## sulfur atom adsorbed on the (100) surface of tungsten, lowest-energy site at a coverage of 1.2 S/nm²
rev-vdW-DF2 results
wavenumber ν̃ of the lowest of three localised sulfur vibrations in a static lattice: 200 cm⁻¹
second lowest of the three S normal-mode frequencies in a rigid host: 205 cm⁻¹
S vibrational frequency (highest of three modes, frozen lattice): 250 cm⁻¹

## monoclinic ZrO2 in P21/c, N on O's site next to Si on Zr's site, charge +2, spin 1/2, on the O site with 3 Zr at a mean 2.09 Å, about C1 symmetry, nucleus: Zr with 6 O at 2.05 to 2.28 Å and 1 N at 2.24 Å, 2.24 Å from the atom with the most spin
DD-PBE0 on HSE06 geometries results
quadrupolar coupling constant of ⁹¹Zr: 29.2 MHz
spin density integrated over the atom's Voronoi cell: -0.009 electrons

## hexagonal GeO2, N(O) defect, spin state with total moment 2 μB for defect charge +1 and 1 μB for defect charge 0
DD-r2SCAN results
remark: the same atoms are lower as another defect; such values missed their lab check
0 K emission peak width (FWHM) for capture of a CBM electron by the +1 charge state: 0.61 eV
PL band width W(0 K) for hole capture by the 0 state: 0.54 eV

## bilayer of H-WSTe (S-W-Te from the bottom) in AbA CaC stacking, stacking order: bottom → top, anions: uppercase
rev-vdW-DF2 with spin-orbit coupling results
remark: not checked against measurements; rough, as the gap is nearly or fully closed; a negative gap means that bands overlap
calculated band gap Eg: -0.03 eV

## reaction AlH3(N(CH3)3)* → AlH2(N(CH3)3)* + H* on Al-terminated Al3Ti(110) precovered with 15.0 F per nm², in-plane cell area 1.4 nm²
RPBE//rev-vdW-DF2 results
remark: the layer has a lower arrangement that the search missed; the barrier may be far too high, as the path may not begin at the reactant's lowest pose; the surface itself rearranges; counts from the reactant's rearranged layer; the top may be too high, as its layer is in a higher form than the reactant's; may include a further rebuilding of the surface; any barrier to entering the layer is left out
ETS relative to the gas-phase reactant: 1.30 eV

## bare β-Si3N4(10-10) after 2 N → 3 O substitution at 6.0 nm⁻², recoil ejection of Si from the surface, Si atom 2.42 Å below the topmost atom, with 4 Si-O bonds to the surface, recoil along the outward surface normal, 1.32 nm² cell, 0 K
r2SCAN+rVV10 on r2SCAN geometries results
remark: not checked against measurements
unrelaxed binding energy of Si (cost of removal as a neutral atom, all atoms fixed): 20.86 eV

## lead zirconium titanium oxide (Pb2ZrTiO6) in R3m, No. 160, vanadium at the titanium position
r2SCAN meta-GGA results
on-site magnetic moment of V in the -2 charge state, integrated over the PAW sphere: 2.26 μ_B

## Ni(CH3CH(CH3)NCHCHNC(CH3)CH3)(iPr-dad) adsorbed on Ni/Si-terminated NiSi(010) (axes b < a < c), iPr-dad: 1,4-diisopropyl-1,4-diazabutadiene
rev-vdW-DF2 results
remark: some starts fell apart, so it may be short-lived
maximum C-C bond length within the adsorbate: 1.54 Å
max. Ni-N bond length (adsorbate): 2.11 Å
max. C-N bond length (adsorbate): 1.50 Å
max. Ni-C bond length (adsorbate): 2.14 Å

## diamond cubic Si in Fd-3m, Pt on Si's site next to S on Si's site, charge -1, spin 1/2, about Cs symmetry, nucleus: Pt with 4 Si at 2.35 to 2.79 Å and 1 S at 2.40 Å, part of the defect and with the most spin
HSE06 hybrid DFT results
remark: transition-metal guests' couplings missed their lab check; this charge is never the stable one; much of the isotropic part may be the PAW potential's error; the orbital term is left out, and may be large
smallest-magnitude principal value of the ¹⁹⁵Pt hyperfine tensor: 264 MHz
middle-magnitude principal ¹⁹⁵Pt HFCC: -468 MHz
largest-magnitude principal value of the ¹⁹⁵Pt hyperfine tensor: -607 MHz
core contribution to the ¹⁹⁵Pt Fermi-contact term (A1c): -126 MHz

## Co in P63/mmc, No. 194, cleavage on the (01-12) plane, interlayer spacing 0.97 Å at the cleavage plane
DFT (PBEsol) results
rigid-body separation energy E_sep at a crack opening of 0.15 Å: 0.168 J/m^2
rigid-body separation energy E_sep at a crack opening of 0.3 Å: 0.570 J/m^2
rigid-body separation energy E_sep at a crack opening of 0.45 Å: 1.089 J/m^2
rigid-body separation energy E_sep at a crack opening of 0.6 Å: 1.652 J/m^2
rigid-body separation energy E_sep at a crack opening of 0.8 Å: 2.395 J/m^2
rigid-body separation energy E_sep at a crack opening of 1.05 Å: 3.233 J/m^2

## W(CH3)6 on Si-terminated tetragonal WSi2(112) with 14.5 preadsorbed Si atoms/nm², in-plane cell area 1.24 nm²
r2SCAN+rVV10//rev-vdW-DF2 results
remark: the same calculation in rev-vdW-DF2 missed its lab check on clean surfaces; an adsorbed state may be short-lived; the search may have missed a lower arrangement of the layer
adsorption energy, with more negative values meaning stronger binding: -0.68 eV

## intermetallic RuAl in Pm-3m, No. 221, antimony diffusion by exchange with a vacancy, occupying the Al lattice site, associated with a missing Al atom
optB86b-vdW on r2SCAN geometries results
remark: the same calculation in r2SCAN missed its lab check; a structure wasn't relaxed in its final electronic state; the vacancy wasn't relaxed in its final electronic state
activation energy of diffusion at a fixed vacancy concentration: 2.91 eV

## ZnO in the NaCl (B1) structure with 12.5% scandium on the metal sites and compensating metal vacancies on 6.25% of them, stress-free, Zn39Sc6O48 SQS supercell, one configuration
DFT (PBEsol) results
lattice parameter a: 4.285 Å

## shorted Hf0.5Zr0.5O2-based FeCAP (Pca21 phase, (111) orientation) with Rh(111) electrodes, 6 cation planes thick, ordered alloy, fcc Rh strained to fit the film, abrupt single-domain model, polarization counted from cubic fluorite, polarized from bottom to top, with one O vacancy just under cation plane 3 from the bottom (by its place in the cubic fluorite), on a site that is threefold in the bulk, one per 45 Å², neutral cell
r2SCAN+rVV10 results
remark: not checked against measurements; the defect may be spread over several sites
defect-induced change in total Bader electron population of the bottom electrode's host atoms: 0.80
electron donation from the defect to the top electrode (TE) atoms by Bader partitioning: 0.06

## magnesium zinc oxide (MgZnO2) in Pmc21, No. 26, Sc(Zn) defect, chemically ordered alloy
HSE06 hybrid DFT results
remark: a further charge may be stable; this method missed its lab check
highest stable charge state: 1 e
lower end of the stable charge-state range: 0.00 e

## gas-phase Si2H6 activation by Ru(CH2CHCH2)2 through oxidative addition to yield Ru(CH2CHCH2)2(SiH3)2
transition-state theory with Eckart tunneling on ωB97M-V//ωB97X-D3(BJ) results
remark: this method missed its lab check on rates; in ωB97M-V at 300 °C it's limited by collisions, so only an upper bound; overstated, as the saddle lies below the reactants; may be far slower at low pressure
log10 P_rxn (per collision, T = 100 °C, high-pressure limit): 0.0
log10 P_rxn (per collision, T = 200 °C, high-pressure limit): 0.0
log10 P_rxn (per collision, T = 300 °C, high-pressure limit): 0.0
log10 P_rxn (per collision, T = 400 °C, high-pressure limit): 0.0

## hafnium zirconium oxide (HfZrO4) in Pc, No. 7, Pt(Hf) defect, polar orthorhombic phase, Hf and Zr in alternate (001) planes, charge -3, spin 1/2, about C1 symmetry, nucleus: Hf with 7 O at 1.99 to 2.29 Å, 3.21 Å from the atom with the most spin
HSE06 hybrid DFT results
remark: hardly checked against measurements for such a metal; this charge is never the stable one; the isotropic part lacks core polarization
isotropic component of the ¹⁷⁷Hf hyperfine tensor: -4.05 MHz
¹⁷⁷Hf dipolar HFC A_dip (A∥ = A_iso + 2A_dip): -0.27 MHz

## Ag interstitial in hydrogenated amorphous silicon carbonitride (a-SiCN:H, 21 at.% H), q = 0, ensemble mean over amorphous models, lowest-energy site in each
DD-PBE0 on r2SCAN geometries results
remark: not checked against measurements; the glass is a bond-switching model; charge or spin leaves the guest in some cells; the guest binds to a flaw of the glass in some cells; the glass settled further in some cells
solution energy referenced to the isolated Ag atom: -0.81 eV

## amorphous In-Ga-Zn oxide (In:Ga:Zn = 1:4:1), Ga atom (bonded to 4 O; 3.32 Å from the defect) at an O vacancy (charge 0; the missing O was bonded to 1 In, 1 Ga and 1 Zn; nearest metals Ga at 1.5 Å, In at 1.6 Å, Zn at 2.2 Å, Ga at 3.3 Å and Ga at 3.6 Å)
HSE06 on r2SCAN geometries results
remark: such values missed their lab check; a learned potential made the glass
nuclear quadrupole coupling constant C_Q of ⁷¹Ga: 20.2 MHz

## In2O3(001) (bixbyite, Ia-3) with an amorphous Al2O3 overlayer, Fe on In's site with added H (charge +1; spin moment 5 μB; 3.8 Å into the bixbyite In2O3 from the interface; nearest its centre are Fe at 1.1 Å, H at 1.1 Å and O at 1.3 Å) in a stack
PBEsol on HSE06 geometries results
remark: atoms' shifts narrowly missed their lab check; one small model of the interface
O 1s ΔBE due to the defect (initial state, single atom, r = 1.3 Å from the defect centre): 1.12 eV
O 1s ΔBE due to the defect (initial state, single atom, r = 1.6 Å from the defect centre): 0.36 eV
O 1s ΔBE due to the defect (initial state, single atom, r = 2.5 Å from the defect centre): 0.40 eV
initial-state ΔBE(O 1s) due to the defect (single atom, lower ΔBE of 2 site types 2.6 Å from defect center): 0.37 eV
defect-induced chemical shift of the oxygen 1s binding energy (initial state, one atom, higher-valued of 2 environments at 2.6 Å from the defect centre): 0.54 eV
O 1s ΔBE due to the defect (initial state, single atom, r = 2.9 Å from the defect centre): 0.42 eV

## gaseous PH(tBu), name: (tert-butyl)hydridophosphorus
binary-encounter-Bethe (BEB) theory on Hartree-Fock orbitals with an ωB97M-V threshold results
remark: this method missed its lab check
maximum total ionisation cross section by electron impact: 14.6 Å²

## gallium aluminum antimonide (GaAlSb2) in P-4m2, No. 115, Ir(Ga) defect, chemically ordered alloy
r2SCAN+rVV10 with HSE06 band edges results
remark: a lower state may be missing
highest stable charge state: 1 e

## H3PO4-assisted hydrolysis of the Si–N bond in the SiCN cluster model Si(OH)3-NHSi(CH3)3 in aqueous solution, 3 additional explicit water molecules, 1 M etchant, associative mechanism
B3LYP-D4/C-PCM results
remark: this method missed its lab check; ωB97M-V's Si-N barriers are far below those from measured etch rates
Gibbs energy change at 25 °C on going from the structure at the foot of the ωB97M-V barrier to the one at its top: 48.4 kJ/mol

## Ni at the Σ3(111)[1-10] coherent twin boundary in fcc Al, areal solute density 1.21 atoms/nm²
DFT (PBEsol) results
remark: the same calculation in r2SCAN missed its lab check; the solute's site lies off the boundary plane
ΔE_seg of the lowest-energy segregation site vs. the most stable bulk Al site (negative = favourable): -0.01 eV